DFT results

Within a thermal average over PBEsol's bands (fitted to HSE06's, with spin-orbit coupling), cesium gallium selenide (CsGaSe2) in C2/c, monoclinic (carriers: holes) is found to have a hole conductivity effective mass (HSE06 bands) of 2.502 m_0.
Within a thermal average over PBEsol's bands (fitted to HSE06's, with spin-orbit coupling), zinc beryllium telluride (ZnBeTe2) in I-42d, tetragonal (carriers: holes) is found to have a hole conductivity effective mass (HSE06 bands) of 0.440 m_0.